Computed values

Compound  Symmetry  System  Method  Remark  Result
wolframite indium tantalate  -  point defect Ti_Ta  r2SCAN with HSE06 band edges  -  unpaired-electron count n_unp at a net charge of +3 0.00; unpaired-electron count n_unp at a net charge of +2 1; unpaired-electron count n_unp at a net charge of +1 0.00; unpaired-electron count n_unp at a net charge of 0 1; unpaired-electron count n_unp at a net charge of -1 0.00
C₉H₇BrCuN₃O₂ (110) surface  P-1  outermost layer CuH, subsurface H  r2SCAN+rVV10  -  calculated surface band gap 0.97 eV
G-phase Zr₆Co₁₆Si₇  -  dilute-limit Sb incorporation  r²SCAN  it replaces Si  heat of solution ΔH_sol at the solubility limit 1.21 eV; volume change 9.7 Å³ per solute atom
Ba1 O21 V8  P-1  interstitial vanadium  HSE  -  (+5/+4) level relative to the valence band maximum 1.45 eV; (+5/+4) level's depth below the conduction band minimum 0.96 eV
Ga2 Se5  C2/m  -  HSE  -  calculated monolayer band gap 2.29 eV
Ca₂Ga₀.₇₁₄Al₁.₂₈₆O₅  Ima2  random solid solution  r²SCAN  -  mixing enthalpy ΔH_mix 1.7 meV/atom; regular-solution interaction parameter 0.034 eV per shared site; mass density 3.90 g/cm³; relative volume deviation from Vegard's law 0.0 %
dolomite-type CaCo(CO₃)₂ (10-14) surface  -  outermost layer O, subsurface O and C, from the bulk band edges  r2SCAN+U  -  valence band maximum below the vacuum level 6.29 eV
magnesium diselenite (MgSe₂O₅)  Pbcn  (110) facet, outermost layer O, subsurface Mg  r²SCAN  -  E_surf 0.51 J m⁻²
Zn2V2O7  P-1  (001) surface, ending in 2 O over Zn, from the bulk band edges  r²SCAN  -  electron affinity 5.03 eV
As1 Cd1 P1 Sn1 (110) surface  I2₁2₁2₁  outermost layer CdSnP₂, subsurface CdSnAs₂, from the bulk band edges  HSE  -  electron affinity 4.62 eV
B2 Cl1 La1 O4 (001) surface  P-1  outermost layer Cl, subsurface La  r²SCAN  -  azimuthally averaged tensile surface stress 0.2 N/m
Ca1 N2 Ti1  Pmmn  neutral point defect V_N, 2b position, fractional coordinates (0.25, 0.75, 0.52), nitrogen-rich conditions  r²SCAN  -  unrelaxed E_form 3.34 eV